DFT results

- OH-terminated Si(111) (one OH per top-layer Si), etch step (*Si)3Si(OH) + HF(g) + HF(g) → (*Si)2SiF(OH) + *SiH + HF(g) (HF breaking the Si-Si back bond, with a second HF as the proton's relay), lateral cell size: 1.15 nm²: rev-vdW-DF2//r2SCAN+rVV10 (remark: not checked against measurements) coadsorption energy E_coads of both reactant molecules (negative = bound) -1.61 eV, overall reaction energy (isolated reactants to isolated products) -0.52 eV, reaction energy ΔE at the most favourable site found (isolated reactants to isolated products) -0.71 eV, reaction energy from separated reactants to adsorbed products -0.98 eV
- low-cristobalite SiO2(101) carrying 4.9 single (Q³) SiOH groups per 100 Å², reaction O-H* + Si(OMe)4 + H2O → O-Si(OMe)3* + MeOH + H2O (first ligand exchange), computational cell spanning 1.63 nm^2: HSE06-D3(BJ)//r2SCAN+rVV10 with a ωB97M-V cluster correction (remark: not checked against measurements) coadsorption energy of the two molecules before reaction (negative when bound) -1.86 eV, overall reaction energy ΔE (isolated reactants → isolated products) -0.81 eV, reaction energy from isolated reactants to adsorbed products (before desorption) -1.85 eV, desorption energy of both products into the gas phase 1.04 eV